Calculated properties

ordered Sn₀.₅Si₀.₂₅Ge₀.₂₅O₂ (Pmmm, no. 47) (under uniaxial strain of +1% in the [100] direction, other dimensions fixed) was studied in DFT-PBEsol, where its effective mass of electrons equals 0.21 mₑ.
tetragonal barium metatitanate (-3% (100) biaxial strain) was studied in DFT (LDA) (remark: doubtful), where its effective mass of electrons equals 0.52 mₑ. Experimentally, BaTiO3 (P4mm) has an electron mass of 6.5 m_e (n-type).
Within DFT-PBE, ordered Hg₀.₅Zn₀.₅S (Cm, no. 8) (+1.6% (001) biaxial strain) is found to have an effective mass of electrons of 0.06 mₑ.
Within DFT-PBE, ordered Sn₀.₁₂₅Ge₀.₁₂₅Si₀.₇₅O₂ (C2, no. 5) (+2% (010) biaxial strain) is found to have an effective mass of electrons of 0.83 mₑ.
ordered BeI₁.₂₅Br₀.₇₅ (P1, no. 1) (at 0.5 GPa) was studied in DFT (LDA), where its effective mass of electrons equals 0.44 mₑ.
MoSSe (P6₃mc, no. 186) (under uniaxial strain of +1.6% in the [1-100] direction, other dimensions fixed) was studied in PBE+D3(BJ) (remark: doubtful), where its effective mass of electrons equals 0.59 mₑ.
ordered Sn₀.₅Si₀.₅O₂ (F-43m, no. 216) was studied in DFT-PBE, where its effective mass of electrons equals 0.47 mₑ.
Within revPBE, KBiTi2O6 (Fm-3m) (at 8 GPa) is found to have an effective mass of electrons of 0.29 mₑ.
Within rVV10, GaB₃N₂P₂ (Pmm2, no. 25) is found to have an effective mass of electrons of 0.51 mₑ.
Within PBE+D3(BJ), rosiaite-type strontium metaantimonate (uniaxial [0001] strain of -3%) is found to have an effective mass of electrons of 0.40 mₑ.
Ge₂As₂Te₅ (P-3m1, no. 164) was studied in DFT (LDA) (remark: doubtful: the gap is so narrow that the bands may be inverted), where its effective mass of electrons equals 0.05 mₑ.
Within DFT-PBE, InGa₅P₂As₄ (Pm, no. 6) (remark: doubtful: the gap is so narrow that the bands may be inverted) is found to have an effective mass of electrons of 0.02 mₑ.
SrSnBr₄ (P4/nmm, no. 129) (at 1 GPa) was studied in rVV10, where its effective mass of electrons equals 0.49 mₑ.
Within DFT-PBE, BaPbZr₂O₆ (Amm2, no. 38) is found to have an effective mass of electrons of 0.66 mₑ.
Within DFT (LDA), a freestanding sheet of niobium oxydiiodide (remark: doubtful) is found to have an effective mass of electrons of 0.28 mₑ.
ScAlO3 (C2/m) was studied in DFT (LDA) (remark: doubtful), where its effective mass of electrons equals 1.38 mₑ.
Within DFT-PBEsol, a freestanding sheet of germanium(II) selenide (+0.8% in-plane biaxial strain) is found to have an effective mass of electrons of 0.21 mₑ.
Ge₂SiN₄ (Cc, no. 9) (under uniaxial strain of -3% in the [010] direction, other dimensions fixed) was studied in DFT-PBEsol, where its effective mass of electrons equals 0.33 mₑ.
Within LAK, MgSnO₂ (Imma, no. 74) (uniaxial [010] strain of -2.4%) is found to have an effective mass of electrons of 0.98 mₑ.
WO3 (Cmcm) was studied in DFT-PBE, where its effective mass of electrons equals 0.37 mₑ. Experiment gives WO3 (P21/c) an electron mass of 0.9 m_e (298 K, approximate value).
2H-aluminium nitride (+1% (10-10) biaxial strain) was studied in revPBE+D3(BJ), where its effective mass of electrons equals 0.32 mₑ.
Within DFT-PBEsol, strontium bismuth tantalum oxide (I4/mmm, no. 139) (-1% (001) biaxial strain) is found to have an effective mass of electrons of 0.41 mₑ.
Within GLLB-SC, Li₄NCl (R-3m, no. 166) (remark: doubtful) is found to have an effective mass of electrons of 0.49 mₑ.
ordered ZnGa₀.₅Al₁.₅O₄ (Cm, no. 8) was studied in DFT-PBE, where its effective mass of electrons equals 0.30 mₑ.
Within DFT-PBEsol, ordered Mg₀.₁₂₅Cd₀.₃₇₅Zn₀.₅O (P3m1, no. 156) (ε_biax = +2% in the (0001) plane, all other strains zero) is found to have an effective mass of electrons of 0.09 mₑ.
Within revPBE+D3(BJ), ordered Sn₀.₂₅Ge₀.₇₅O₂ (Cmmm, no. 65) is found to have an effective mass of electrons of 0.20 mₑ.
Within DFT-PBEsol, Ag₂PbGeTe₄ (Ama2, no. 40) (-1.6% (001) biaxial strain) (remark: doubtful: the gap is so narrow that the bands may be inverted) is found to have an effective mass of electrons of 0.30 mₑ.
Within DFT-r2SCAN, SrC₂N₂S₂ (C2/c, no. 15) (-3% (001) biaxial strain) (remark: doubtful) is found to have an effective mass of electrons of 1.46 mₑ.
Within DFT-r2SCAN, ordered Hf₀.₅Ti₀.₅O₂ (Pmc2₁, no. 26) (+1.5% (100) biaxial strain) (remark: doubtful: two programs disagree under PBEsol) is found to have an effective mass of electrons of 1.59 mₑ.
Within DFT-PBE, In₂GaAl₄Sb₇ (Imm2, no. 44) (remark: doubtful: the gap is so narrow that the bands may be inverted) is found to have an effective mass of electrons of 0.03 mₑ.
Within DFT-PBE, PbSc2HfO6 (P4/mmm) is found to have an effective mass of electrons of 0.41 mₑ.
PbGeSi₂O₈ (P3m1, no. 156) was studied in revTPSS, where its effective mass of electrons equals 0.64 mₑ.